the transition state of the gas-phase ligand exchange Ga(CH3)3 + SiH3N(CH3)2 → Ga(N(CH3)2)(CH3)2 + SiH3CH3 (singlet path) was studied in ωB97X-D3(BJ), where its bond-forming Si···C distance equals 2.14 Å and its Mayer bond order of the forming Si-C bond equals 0.71.

the intermediate in the aqueous oxidation of the Si-C bond of Si(OH)3-CH2SiH3 (a cluster model of SiC or SiCO) by H2O2 (3 further explicit waters, etchant at 1 mol/L, multistep oxidation; at this point: adduct) was studied in B3LYP-D4/C-PCM, where its Si–C_LG distance (LG: leaving group) equals 1.883 Å.